1. Ca2Sb2S5 (space group P21/c), electrons: r2SCAN with spin–orbit coupling highest power factor over relaxation time (300 K) 19 ×10¹⁰ W/(m K² s), highest power factor over relaxation time (600 K) 29 ×10¹⁰ W/(m K² s), highest power factor over relaxation time (900 K) 35 ×10¹⁰ W/(m K² s)
2. HgCd3Te4 (space group I-42m), holes: r2SCAN with spin–orbit coupling (remark: The undoped crystal's own electrons and holes change the coefficient by 10 μV/K or more up to 10¹⁸ per cm³ at 600 K and up to 10¹⁹ at 900 K, and the second set's often at heavier doping and lower temperature too. Those values hang on the gap, and on giving electrons and holes the same relaxation time. r2SCAN usually makes a gap too narrow. HSE06 gives these bands a gap of 0.87 eV) Seebeck coefficient at 900 K (doping 1e+18 per cm³) 34 μV/K, Seebeck coefficient at 900 K (doping 1e+19 per cm³) 396 μV/K, Seebeck coefficient at 900 K (doping 1e+20 per cm³) 226 μV/K, Seebeck coefficient at 900 K (doping 1e+21 per cm³) 89 μV/K